Simulation summary

CH<sub>3</sub>CH<sub>2</sub>OH adsorbed on the Mo (110) facet by detailed balance with unit sticking on r2SCAN+rVV10//rev-vdW-DF2 (remark: the same calculation in rev-vdW-DF2 missed its lab check on binding energies) => log10 of the rate constant for desorption in s⁻¹ at 200 °C 5.8, log10 of the rate constant for desorption in s⁻¹ at 300 °C 7.7, log10 of the rate constant for desorption in s⁻¹ at 400 °C 8.9
dmbd adsorbed on Ru(10-11), dmbd: 2,3-dimethylbutadiene by detailed balance with unit sticking on r2SCAN+rVV10//rev-vdW-DF2 (remark: the same calculation in rev-vdW-DF2 missed its lab check on binding energies) => log10 of the rate constant for desorption in s⁻¹ at 200 °C -14.9, log10 of the rate constant for desorption in s⁻¹ at 300 °C -9.1, log10 of the rate constant for desorption in s⁻¹ at 400 °C -5.0
WBr₅/W(110) adsorption system by detailed balance with unit sticking on rev-vdW-DF2 (remark: this method missed its lab check on binding energies; some starts fell apart, so it may be short-lived) => log10 of the rate constant for desorption in s⁻¹ at 200 °C -46.5, log10 of the rate constant for desorption in s⁻¹ at 300 °C -35.2, log10 of the rate constant for desorption in s⁻¹ at 400 °C -27.4
HF on the mixed aluminum/iridium-terminated IrAl (110) surface by detailed balance with unit sticking on optB88-vdW//rev-vdW-DF2 (remark: the same calculation in rev-vdW-DF2 missed its lab check on binding energies) => log10 of the rate constant for desorption in s⁻¹ at 200 °C 11.7, log10 of the rate constant for desorption in s⁻¹ at 300 °C 12.2, log10 of the rate constant for desorption in s⁻¹ at 400 °C 12.5
O<sub>2</sub> adsorbed on the Ni (111) facet by detailed balance with unit sticking on optB88-vdW//rev-vdW-DF2 (remark: the same calculation in rev-vdW-DF2 missed its lab check on binding energies) => log10 of the rate constant for desorption in s⁻¹ at 200 °C -1.4, log10 of the rate constant for desorption in s⁻¹ at 300 °C 1.7, log10 of the rate constant for desorption in s⁻¹ at 400 °C 3.8
O2 adsorbed on Rh(111) by detailed balance with unit sticking on r2SCAN+rVV10//rev-vdW-DF2 (remark: the same calculation in rev-vdW-DF2 missed its lab check on binding energies; some starts fell apart, so it may be short-lived; the slab's lower magnetic state isn't used) => log10 of the rate constant for desorption in s⁻¹ at 200 °C -1.1, log10 of the rate constant for desorption in s⁻¹ at 300 °C 2.0, log10 of the rate constant for desorption in s⁻¹ at 400 °C 4.1
adsorbed CH<sub>3</sub>NCH<sub>2</sub> on Si-terminated C54-TiSi<sub>2</sub>(111) by detailed balance with unit sticking on r2SCAN+rVV10//rev-vdW-DF2 (remark: the same calculation in rev-vdW-DF2 missed its lab check on binding energies) => log10 of the rate constant for desorption in s⁻¹ at 200 °C -1.4, log10 of the rate constant for desorption in s⁻¹ at 300 °C 1.9, log10 of the rate constant for desorption in s⁻¹ at 400 °C 4.3
C2H2 adsorbed on Cu(111) by detailed balance with unit sticking on rev-vdW-DF2 (remark: this method missed its lab check on binding energies) => log10 of the rate constant for desorption in s⁻¹ at 200 °C 1.5, log10 of the rate constant for desorption in s⁻¹ at 300 °C 4.2, log10 of the rate constant for desorption in s⁻¹ at 400 °C 6.0